Task: estimate the RPBE on r²SCAN geometries result for copper diffusion by exchange with a vacancy in tantalum disilicide (P6₂22) (replacing tantalum, with a tantalum-site vacancy as its partner) (remark: not checked against measurements; an upper bound; activation energies built on it missed their lab check).
Answer: 3D migration barrier 5.09 eV and maximum saddle-point energy of the dopant-moving jumps, with the lowest dopant–vacancy pair as zero 1.71 eV

Task: estimate the HSE06 hybrid DFT result for a sodium-for-aluminum substitution in aluminum arsenide.
Answer: nearest-neighbour distance d_NN of Na (neighbour: As), charge -2 2.59 Å and off-center displacement of Na (charge state -2) 0.03 Å

Q: What does r2SCAN meta-GGA give for zirconium diboride (P6/mmm) (AlB₂-type crystal, [1̄21̄0] shear loading on (101̄1), cell otherwise free to relax)?
A: The lowest phonon frequency at 24.5% shear strain (small-supercell wavevectors, translational modes excluded, negative if imaginary) is 2.90 THz.

Task: estimate the transition-state theory on rev-vdW-DF2//r²SCAN+rVV10 result for the etch step (*Ge)(*Si)(*SiH)SiF + HF(g) → (*Si)(*SiH)SiF2 + *GeH (HF breaking the Si-Ge back bond; Ge in place of one of the site's Si neighbours) on Si(100)-(2×1) slab fully H-capped at the dimers, one H per dimer atom (A = 1.18 nm² per surface cell) (remark: r2SCAN+rVV10 missed its lab check on barriers).
Answer: log10 of the pseudo-first-order rate constant in s⁻¹ per free site, from the gas at 1 Torr and 25 °C -14.5, log10 of the pseudo-first-order rate constant in s⁻¹ per free site, from the gas at 1 Torr and 250 °C -7.0, log10 of the pseudo-first-order rate constant in s⁻¹ per free site, from the gas at 1 Torr and 600 °C -2.9, log10 k_ads→TS (s⁻¹) at 25 °C, adsorbed state as reactant -10.0, log10 k_ads→TS (s⁻¹) at 250 °C, adsorbed state as reactant -0.5 and log10 k_ads→TS (s⁻¹) at 600 °C, adsorbed state as reactant 4.6

Task: estimate the vdW-DF2 result for SbCl₃ on clean Cu(111) (coverage 1.14 per nm², reacted: split into Sb (on Cu) and 3 × Cl (on Cu), 3 Sb-Cl bonds opened) (remark: the same calculation in r2SCAN+rVV10 missed its lab check; other products may be lower).
Answer: reactive adsorption energy from the gas (negative if exothermic) -1.96 eV

Q: What does r²SCAN+rVV10 give for a free-standing (111) slab of polar orthorhombic (Pca21) HfO₂ with 2 cation layers (c-axis polarization, per 45 Å² cell: 1 extra OH⁻ on the positive side, 1 extra H⁺ on the negative side) (remark: the same calculation in HSE06 missed its lab check; sensitive to the arrangement of H; the k-mesh can miss a band edge)?
A: The bulk-based ionization potential (IP) of the positive polar face is 7.34 eV and the bulk-referenced ionization potential of the negatively polarized surface is 6.57 eV.

Task: estimate the LDA on r²SCAN+rVV10 geometries result for a free-standing (001) film of 6 cation layers cut from polar orthorhombic (Pca21) HfO2 (polar axis c, 1×2 cell, with 2 × (OH⁻ added on the positive face and H⁺ added on the negative face), doped with 2 Nd for Hf and 1 O vacancy per 52 Å² cell, dopants in the outermost cation layer at the polarization's positive face) (remark: not checked against measurements).
Answer: solution energy (taking up hexagonal Nd2O3 and giving off monoclinic HfO2) -0.638 eV per Nd

Task: estimate the DFT (PBEsol) result for wz-Al₀.₆₇Sc₀.₃₃N with a cation-site Ga concentration of 8.33% (ε = 0% (biaxial), (0001) film, Al₂₈Sc₁₆Ga₄N₄₈ SQS supercell, collective wurtzite-to-wurtzite inversion via the layered-hexagonal geometry) (remark: the same calculation in r2SCAN+rVV10 missed its lab check; real films switch at far lower fields).
Answer: intrinsic coercive field for forward switching, from the steepest slope of the energy path 19.7 MV/cm and intrinsic coercive field from the maximum slope of the switching path, backward 19.8 MV/cm

Task: estimate the r2SCAN meta-GGA result for a Ga vacancy with added 3 H near the interface of amorphous Al₂O₃ on amorphous InGa₃Zn₂O₈ (2.2 Å into the a-InGa₃Zn₂O₈ from interface 1) (remark: one site in one model; this method missed its lab check).
Answer: d(O-H), q = 0 0.965 Å, oxygen–hydrogen harmonic stretching wavenumber, charge state 0 3762 cm⁻¹, anharmonic ν(O-H), q = 0 3585 cm⁻¹, harmonic vibrational frequency of the O-D stretch, charge 0 2739 cm⁻¹ and anharmonic O-D stretch wavenumber at charge state 0 2644 cm⁻¹

Task: estimate the CCSD(T)//ωB97X-D3(BJ) result for the gas-phase dissociative ionization e⁻ + phenol → C6H5O⁺ (SMILES Oc1[c]cccc1) + H + 2 e⁻.
Answer: 0 K thermochemical limit for the reaction 13.41 eV

Q: What does rev-vdW-DF2 give for atomic N adsorbed on Rh(111) precovered with 11.9 F per nm² (1.01 nm² cell)?
A: The nearest-neighbour N_ads–Rh_surf distance is 1.88 Å.

Task: estimate the scalar-relativistic MP2 result for an isolated pair of neutral Mo and Te atoms (lowest electronic state found, relative to the separate atoms) (remark: not checked against measurements).
Answer: E_int at R = 0.8 Å 620.4 eV, E_int at R = 0.9 Å 391.3 eV, E_int at R = 1 Å 256.6 eV, E_int at R = 1.1 Å 170.6 eV, E_int at R = 1.2 Å 113.4 eV and E_int at R = 1.3 Å 75.41 eV

Q: What does r²SCAN+rVV10 with HSE06 band edges give for a gallium-for-tin substitution in alpha-tin monoxide (at the chemical-potential limit giving the lowest formation energy, Δμ(Ga) = -0.97 eV, Δμ(Sn) = 0 eV (elemental references)) (remark: an unsure finite-size correction; not checked against measurements)?
A: The formation energy at the VBM for charge state -1 is 1.62 eV and the formation energy (E_F = E_g/2) is 1.49 eV.

Task: estimate the r²SCAN+rVV10//rev-vdW-DF2 result for SiIOH on tetragonal WSi₂(112) with Si termination (remark: the same calculation in rev-vdW-DF2 missed its lab check).
Answer: formation energy referenced to gas-phase H₂O, SiH₄, HI and H₂ -2.54 eV

Q: What does r²SCAN+rVV10 give for one He atom in amorphous SiO₂ network averaging 1/6 OH group per Si atom (model stoichiometry Si₃₆O₇₅H₆) (bottleneck site of one supercell, within a ring formed by 11 Si and 11 O atoms, centred 1.54 Å from the closest atom of the undistorted network, shortest contact He···H = 1.78 Å) (remark: not checked against measurements; the glass is a bond-switching model)?
A: The percolation barrier for permeation through the glass, measured from the free gas is 0.22 eV, the energy barrier for diffusion along the easiest path through the glass (highest point minus lowest-energy site) is 0.27 eV and the zero-point vibrational energy correction to the permeation barrier height is 0.04 eV.

Q: What does ωB97M-V/SMD//B3LYP-D4 with no outer waters give for the aqueous conversion of [GaCl2(H2O)4]⁺ (octahedral, singlet) to [GaCl2(H2O)3]⁺ (trigonal bipyramidal, singlet) (balanced by liquid water) (remark: not checked against measurements)?
A: The standard Gibbs energy change (ΔG°, 25 °C) is 13.0 kJ mol⁻¹.